DFT results

water-induced Si–Si bond scission in the Si(SiH3)(OH)2-SiH3 cluster model of silicon in aqueous solution, neat H₂O, 2 added explicit H₂O, direct route other than the lowest-lying one located, no intermediate adduct / PBE0-D3(BJ)/SMD//B3LYP-D4 (remark: this method missed its lab check) / Gibbs free energy barrier at 25 °C (largest rise from the reactants or any preceding minimum): 96.5 kJ/mol